First-principles data

GeP2O6F2 in P-3 | LDA (remark: doubtful) | hole effective mass mh* harmonically averaged over directions: 3.089 m₀